formula & space group & case & theory & remark & ideal hydrostatic tensile strength (first maximum of the true stress) [GPa] & mean linear strain ε_eng at σ_peak [%] \\
\hline
TiSi₂ & Fddd & C54, cell axes b < a < c, all-round equal tensile stress & RPBE & not checked against measurements; in r2SCAN an instability sets in before the peak & 19.8 & 14 \\